First-principles data

| Compound | Case | Method | Remark | Optical permittivity perpendicular to c | Optical permittivity along c |
|---|---|---|---|---|---|
| AlN (wurtzite), Sc content 8.33% of cation sites | (0001) film at 0% biaxial strain, one quasi-random Al44Sc4N48 cell | DFT-r2SCAN | the same calculation in r2SCAN+rVV10 missed its lab check | 4.38 | 4.58 |
| wurtzite Al0.75Sc0.25N with Ga on 8.33% of the cation sites | (0001) film at +2% biaxial strain, one quasi-random Al32Sc12Ga4N48 cell | DFT-r2SCAN | the same calculation in r2SCAN+rVV10 missed its lab check | 4.91 | 5.14 |
| Al0.67Sc0.33N (wurtzite), B content 16.7% of cation sites | (0001) film at +2% biaxial strain, one quasi-random Al24Sc16B8N48 cell | DFT-PBEsol | the same calculation in r2SCAN+rVV10 missed its lab check | 5.82 | 6.05 |
| wurtzite AlN co-doped with Zn (4.17% of cation sites) and Ta (2.08% of cation sites) | stress-free, one quasi-random Al45Zn2TaN48 cell | DFT (LDA) | the same calculation in r2SCAN+rVV10 missed its lab check | 4.64 | 4.90 |
| wurtzite ZnO with Be on 25% of the cation sites | (0001) film at +1% biaxial strain, one quasi-random Zn36Be12O48 cell | r2SCAN+rVV10 | this method missed its lab check | 3.89 | 3.94 |
| AlN (wurtzite), La content 33.3% of cation sites | (0001) film at -2% biaxial strain, one quasi-random Al32La16N48 cell | r2SCAN+rVV10 | this method missed its lab check | 6.05 | 6.09 |
| hexagonal wurtzite Zn0.67Mg0.33O with 8.33% anion-site Se doping | stress-free, one quasi-random Zn32Mg16O44Se4 cell | DFT-r2SCAN | the same calculation in r2SCAN+rVV10 missed its lab check | 3.95 | 4.09 |
| wurtzite AlN with Ca on 16.7% of the cation sites and Si on 16.7% of the cation sites | (0001) film at -1% biaxial strain, one quasi-random Al32Ca8Si8N48 cell | DFT-PBEsol | the same calculation in r2SCAN+rVV10 missed its lab check | 4.88 | 5.05 |
| wurtzite-type Al0.67Sc0.33N doped with beryllium on 4.17% of the cation sites and oxygen on 4.17% of the anion sites | stress-free, one quasi-random Al30Sc16Be2N46O2 cell | DFT-HSE06 | the same calculation in r2SCAN+rVV10 missed its lab check | 4.66 | 4.89 |
| wurtzite GaN with Sc on 37.5% of the cation sites | stress-free, one quasi-random Ga30Sc18N48 cell | DFT-r2SCAN | the same calculation in r2SCAN+rVV10 missed its lab check | 5.77 | 5.95 |
| wurtzite Al0.83Sc0.17N with Ga on 8.33% of the cation sites | stress-free, one quasi-random Al36Sc8Ga4N48 cell | DFT (LDA) | the same calculation in r2SCAN+rVV10 missed its lab check | 5.01 | 5.25 |
| wurtzite GaN with Zn on 25% of the cation sites and Si on 25% of the cation sites | stress-free, one quasi-random Ga24Zn12Si12N48 cell | DFT-r2SCAN | the same calculation in r2SCAN+rVV10 missed its lab check | 5.23 | 5.39 |